First-principles data

At the SOGGA11 level, K2HgSe2 (I4/mmm) (remark: doubtful: it includes the strain energy of another functional's geometry) shows an E_form of -0.75 eV atom⁻¹.
According to DFT-LDA, CdZn2S3 (Cc) (remark: doubtful: it includes the strain energy of another functional's geometry) has an E_form of -0.80 eV atom⁻¹.